Calculated properties

## CuInSe2 with 30% CuGaSe2, doped with 10^17 cm⁻³ Zn, grown at 600 °C with anion share 1 and copper share 1
HSE (33% exact exchange) results
acceptor ionization energy: 0.0393 eV

## TaC-gated stack (high-k: 1.4 nm HfO₂, IL: 0.4 nm SiO₂) incorporating 2 N (O plane) and 3 Ru (contact plane)
DFT-PBE results
work of separation W_sep: 4.19 J/m^2

## O3 Sb1 Tl1 (R-3)
G0W0 from r2SCAN results
calculated G0W0 band gap: 4.12 eV

## Ca1 H2 Pd1 (P4/mmm)
DFT (r2SCAN) results
ΔEf: -0.61 eV/atom